| Compound | Symmetry | System | Method | Surface energy [J/m2] |
|---|---|---|---|---|
| NaPt4Si4 | I422 | (100) surface | r2SCAN meta-GGA | 1.11 |